crystal; symmetry; case; functional; remark; result
monoclinic Ag2ZnSiTe3S(11-1) surface; No. 8; -; r²SCAN; -; surface energy per unit area 0.26 J m-2
Sc4TaRu5; P4/mmm; (110) surface; r²SCAN; -; surface energy per unit area 2.27 J m-2
Sc2SbTe; P63/mmc; -; r²SCAN; -; theoretical bandgap energy 0.00 eV
orthorhombic Au4InSb3; No. 65; -; r²SCAN+rVV10; -; "shear modulus G 21 GPa; E-modulus 59 GPa"
orthorhombic Mn5Ge; No. 65; -; r²SCAN, with independent particles; -; "k_film(365 nm) 2.12; n_film(365 nm) 2.84"
monoclinic Sc6Ni2N; No. 14; -; r²SCAN; -; E_f -0.69 eV per atom
orthorhombic Pd4SbAs; No. 36; -; r²SCAN+rVV10; -; "ρ_calc 10.52 g/cm³; decomposition energy ΔE_d (compound minus competing phases) 0 meV per atom; cohesive energy 4.37 eV per atom; total DOS at the Fermi energy 0.25 per eV per atom"
orthorhombic SrZnSb2(410) surface; No. 62; -; r²SCAN; -; E_vac − E_F 3.81 eV
tetragonal LiNi4O5; No. 87; -; r²SCAN; -; V/N 8.7 Å³/atom
SrZnH4; I41/a; -; r²SCAN; -; "ρ_calc 3.50 g/cm³; decomposition energy ΔE_d (compound minus competing phases) 41 meV per atom; cohesive energy 2.48 eV per atom"
monoclinic La2FeGaO6; No. 14; gap: own, wavelength: 413, thickness: 200; r²SCAN+U with independent particles and r²SCAN+U's gap; -; "spread of the absorption onset energy E_onset between polarisations 0.04 eV; α at λ = 413 nm 3.85 per μm; theoretical maximum solar cell efficiency for a film 200 nm thick 4.1 %; high-frequency dielectric constant ε_∞ in the independent-particle approximation 5.04"
rhombohedral Cu3ScSe3; No. 148; -; r²SCAN; -; V/N 18.5 Å³/atom
orthorhombic Ba3BP3O12; No. 73; gap: HSE06, wavelength: 589, thickness: 500; r²SCAN with independent particles and HSE06's gap, where absorption reaches 1 per μm; 0.71 eV above the gap; E(α = 1 μm⁻¹) 7.58 eV
monoclinic TiNb5C5; No. 12; -; r²SCAN; -; "plasma frequency anisotropy ω_p,mid/ω_p,max along the principal axes 0.96; solar absorptance of a flat surface 45 %; visible light transmittance of a film 10 nm thick 22 %; −ε′/ε″ (633 nm) 0.00; reflectance (633 nm) 52 %; difference in reflectivity between polarization directions at a wavelength of 633 nm 5 points"
Li4Zn(AsO4)2; P21/c; -; r²SCAN+U; -; V/N 11.7 Å³/atom
CsCl-type VFe(111) surface; -; -; r²SCAN; -; E_vac − E_F 3.91 eV